crystal  case  theory  remark  0 K thermochemical threshold energy [eV]
gas-phase dissociative ionization e⁻ + BMe2(NMe3) → BMe2⁺ + NMe3 + 2 e⁻  -  B2GP-PLYP-D3(BJ)//ωB97X-D3(BJ)  not checked against measurements  6.99
the gas-phase dissociative ionization e⁻ + B(CH2SiMe3)Cl2 → BCl2⁺ + CH2SiMe3 + 2 e⁻  -  ωB97M-V//ωB97X-D3(BJ)  not checked against measurements  11.95
gas-phase dissociative electron attachment e⁻ + C2H3F → CHF=CH + H⁻  parent molecule: fluoroethylene  PBE0-D3(BJ)//ωB97X-D3(BJ)  not checked against measurements  4.18
the gas-phase dissociative ionization e⁻ + AlMeBr2 → AlBr2⁺ + CH3 + 2 e⁻  -  r2SCAN-D4//ωB97X-D3(BJ)  not checked against measurements  10.90
the gas-phase dissociative electron attachment e⁻ + RuMe(CO) → Ru(CO)⁻ + CH3  -  B2GP-PLYP-D3(BJ)//ωB97X-D3(BJ)  not checked against measurements; spin-contaminated  1.25
the gas-phase dissociative ionization e⁻ + SnH3(SH) → SnH3 + SH⁺ + 2 e⁻  -  ωB97M-V//ωB97X-D3(BJ)  not checked against measurements  13.48
H atom elimination from IrH(PF3) upon gas-phase electron capture to leave the Ir(PF3)⁻ anion  -  CCSD(T)//ωB97X-D3(BJ)  not checked against measurements; a ground state's spin is unsure  1.41
gas-phase dissociative ionization e⁻ + BMe(NMe3) → BMe + NMe3⁺ + 2 e⁻  -  r2SCAN-D4//ωB97X-D3(BJ)  not checked against measurements  8.13
dissociative electron attachment to gas-phase TeO(OH) producing TeO⁻ and OH  -  r2SCAN-D4//ωB97X-D3(BJ)  not checked against measurements  1.06
gas-phase dissociative electron attachment e⁻ + Pt(MeCp)Me2 → Pt(MeCp)Me⁻ (rearranged) + CH3  -  r2SCAN-D4//ωB97X-D3(BJ)  not checked against measurements  0.94
gas-phase dissociative ionization e⁻ + In(acac) → In⁺ + acac + 2 e⁻  acac: acetylacetonato  PBE0-D3(BJ)//ωB97X-D3(BJ)  not checked against measurements  9.61
the gas-phase dissociative ionization e⁻ + AgH → Ag + H⁺ + 2 e⁻  -  PBE0-D3(BJ)//ωB97X-D3(BJ)  not checked against measurements  15.80
electron-impact cracking of Co(CO)(NO)(PH3) gas to Co(NO)(PH3)⁺ + CO + 2e⁻  -  ωB97M-V//ωB97X-D3(BJ)  not checked against measurements; unsure, as CCSD(T) disagrees; spin-contaminated; a ground state's spin is unsure  7.68
the gas-phase dissociative ionization e⁻ + Co(CO)2(NO)(OH2) → Co(CO)2(OH2)⁺ + NO + 2 e⁻  -  r2SCAN-D4//ωB97X-D3(BJ)  not checked against measurements  8.99
the gas-phase dissociative ionization e⁻ + ZnCl(OMe) → Zn(OMe) + Cl⁺ + 2 e⁻  -  B2GP-PLYP-D3(BJ)//ωB97X-D3(BJ)  not checked against measurements  17.28
gas-phase dissociative electron attachment e⁻ + GaH2(SMe) → GaH2 + SMe⁻  -  ωB97M-V//ωB97X-D3(BJ)  not checked against measurements  1.72
the gas-phase dissociative ionization e⁻ + BBr2I → BBr2 + I⁺ + 2 e⁻  -  r2SCAN-D4//ωB97X-D3(BJ)  not checked against measurements  13.64
electron-impact production of H⁺ from gaseous NH with neutral N and 2 free electrons in the final state  -  ωB97M-V//ωB97X-D3(BJ)  not checked against measurements  16.91
gas-phase DI channel e⁻ + ZrClI → 2e⁻ + ZrI⁺ + Cl  -  r2SCAN-D4//ωB97X-D3(BJ)  not checked against measurements  11.80
Br atom elimination from SnBrI2 upon gas-phase electron capture to leave the SnI2⁻ anion  -  CCSD(T)//ωB97X-D3(BJ)  not checked against measurements  -0.37
the gas-phase dissociative ionization e⁻ + TiMe4 → TiMe3 + CH3⁺ + 2 e⁻  -  B2GP-PLYP-D3(BJ)//ωB97X-D3(BJ)  not checked against measurements  12.50
fragmentation of gaseous RuO(OH)2 into RuO(OH) and OH⁻ upon electron capture  -  PBE0-D3(BJ)//ωB97X-D3(BJ)  not checked against measurements; a ground state's spin is unsure  1.92
gas-phase dissociative ionization e⁻ + TaMeCl3 → TaMeCl2⁺ + Cl + 2 e⁻  -  ωB97M-V//ωB97X-D3(BJ)  not checked against measurements  11.79
gas-phase DI channel e⁻ + SnHI2 → 2e⁻ + SnHI⁺ + I  -  PBE0-D3(BJ)//ωB97X-D3(BJ)  not checked against measurements  10.10
gas-phase dissociative electron attachment e⁻ + SiMe2Et → SiMeEt + CH3⁻  -  r2SCAN-D4//ωB97X-D3(BJ)  not checked against measurements  2.92
gas-phase dissociative ionization e⁻ + CuCp(CNMe) → CuCp⁺ + CNMe + 2 e⁻  CNMe: methyl isocyanide  B2GP-PLYP-D3(BJ)//ωB97X-D3(BJ)  not checked against measurements  9.97
Cl atom elimination from TaCl2Br2 upon gas-phase electron capture to leave the TaClBr2⁻ anion  -  CCSD(T)//ωB97X-D3(BJ)  not checked against measurements  2.80
the gas-phase dissociative ionization e⁻ + RhF → Rh⁺ + F + 2 e⁻  -  PBE0-D3(BJ)//ωB97X-D3(BJ)  not checked against measurements; an atom's spin-orbit lowering may be too small  11.37
the gas-phase dissociative electron attachment e⁻ + SiF2(OSiMe3) → SiF(OSiMe3) + F⁻  -  ωB97M-V//ωB97X-D3(BJ)  not checked against measurements  1.04
gas-phase dissociative electron attachment e⁻ + LaH(vinyl)2 → La(vinyl)2 + H⁻  -  CCSD(T)//ωB97X-D3(BJ)  not checked against measurements  2.22
fragmentation of gaseous Ta(NH2)3 into Ta(NH2)2 and NH2⁻ upon electron capture  -  B2GP-PLYP-D3(BJ)//ωB97X-D3(BJ)  not checked against measurements  3.68
dissociative electron attachment to gas-phase MoSF2 yielding F⁻ and MoSF  -  ωB97M-V//ωB97X-D3(BJ)  not checked against measurements  1.99